{"compound": "MgF2(110)/Ag2MoO4(110) interface", "method": "r2SCAN+rVV10", "W_sep [J m⁻²]": 0.560, "minimum interfacial distance [Å]": 2.01, "interface dipole [eV]": 0.213}
{"compound": "Mo(110)/WS2(0001) interface", "method": "r2SCAN+rVV10", "remark": "this method failed a lab check: work of separation", "W_sep [J m⁻²]": 1.42}